At the HISS level, a V_S–O pair near the amorphous HfO2/1L MoS2 heterointerface (within 1L MoS2, 1.5 Å away from interface no. 1) (remark: one site in one model; not checked against measurements) shows an O binding energy at fixed charge state q = 0 (free-atom reference, positive = bound) of 6.63 eV, an Eb (>0 bound, free O atom reference) with EF at the VBM of ML MoS2 of 6.42 eV, a passivation energy relative to a free O atom (positive for binding), mid-gap Fermi level of monolayer MoS2 of 6.63 eV and an O binding energy vs. the free atom, positive when bound, EF at the 1L-MoS2 CBM of 5.44 eV. According to HISS, a Ga dangling bond with N_3 back-bonding and an added O, near the Al2SiO5-on-GaN(0001) interface (depth 0.8 Å in the GaN, Ga-polar (0001) face against Al2SiO5, interface 1) (remark: one site in one model; the site was built around H, so may be tight; a lower structure may be missing; the passivant also bonds to other atoms; includes a wider rearrangement of the stack; not checked against measurements) has an O binding energy at fixed charge state q = 0 (free-atom reference, positive = bound) of 4.75 eV, an O binding energy at fixed charge state q = -1 (free-atom reference, positive = bound) of 7.76 eV, an energy cost of removing the bound O as a free atom with EF at mid-gap of GaN of 4.28 eV and a binding energy relative to an isolated O atom with the Fermi level at the conduction band minimum of GaN (positive = bound) of 7.69 eV.